Simulation summary

Within r2SCAN, Ti3PtN(01-12) surface (R-3c) (slab: large) is found to have an energy of fluorine adsorption with the regularized-restored SCAN (r²SCAN) functional of -2.632 eV.